DFT results

triclinic FeTa3N6 [P1]
functional: r²SCAN
net magnetic moment μ: 0.09 μ_B/atom

V2O5 [P4/nmm]
functional: r²SCAN+U+rVV10
net magnetic moment μ: 0.00 μ_B/atom

GaZrO4 [P-1]
functional: r²SCAN
net magnetic moment μ: 0.00 μ_B/atom

chalcopyrite BeCN2 [I-42d]
functional: r²SCAN
net magnetic moment μ: 0.00 μ_B/atom

PtHfIrO6 [Pmn21]
functional: r²SCAN
remark: the magnetic order is undecided
net magnetic moment μ: 0.03 μ_B/atom

C15 Laves phase TaV2
functional: r²SCAN
net magnetic moment μ: 0.00 μ_B/atom

hexagonal YNbCo [P-62m]
functional: r²SCAN
net magnetic moment μ: 0.04 μ_B/atom

cubic ScIr6SnB [F-43m]
functional: r²SCAN
net magnetic moment μ: 0.00 μ_B/atom